Simulation summary

When the (110) surface of MgLa2Zn (P4/mmm) (10.7 Å film) is calculated with HSE06, the calculated band gap is 0.00 eV.

When FeCo3 (No. 221) is calculated with HISS, the calculated band gap is 0.00 eV.